Calculated properties

Within DFT (PBEsol), Pb2ZrTiO6 [P4mm] (remark: without LO-TO splitting) is found to have a highest zone-center phonon of 764 cm⁻¹. Within RPBE, MgGeN2 [P3m1] ((0001) plane strained biaxially by +1%) is found to have a lowest optical phonon at the zone centre (negative if imaginary) of 158.9 cm⁻¹.